Computed values

Crystal & Symmetry & Theory & Calculated electronic band gap [eV] \\
\hline
orthorhombic CaZrO3 & Pnma, no. 62 & B3LYP & 5.93 \\